Computed values

1. Ti11OsB24 (space group R-3m), (10-11) surface: DFT-r2SCAN surface energy 2.8 J/m²
2. Fe3Al2Ge (space group C2/m), (10-1) surface: r2SCAN+rVV10 surface energy 1.6 J/m²
3. Mn₅Co₃ intermetallic (space group P4/mmm), (001) facet, slab: large: RPBE DFT-RPBE adsorption energy E_ads of O -0.781 eV
4. AlZnAsS (space group R3m): r2SCAN+rVV10 smallest splitting between the lowest and next conduction bands near the conduction band minimum 1.53 eV, lightest principal electron mass 0.20 m0, heaviest principal electron mass 0.22 m0, absolute CBM offset between spin channels 0.00 eV, energy separation to the next conduction band at the CBM 1.60 eV, minimum splitting between the top two valence bands near the VBM 0.00 eV